DFT results

Calculations on randomly distributed Ag_Ti substitutional defects in TiSi2 in Fddd, orthorhombic (Ti-site fraction 9%, overall site fraction 2.9/100) with DFT (PBEsol) yield a smallest nearest-neighbour separation between silver atoms of 3.19 Å, a shortest Ag–Ti distance of 3.07 Å, a shortest Ag–Si distance of 2.55 Å, a smallest nearest-neighbour separation between titanium atoms of 3.12 Å, a shortest Ti–Si distance of 2.47 Å and a smallest nearest-neighbour separation between silicon atoms of 2.42 Å.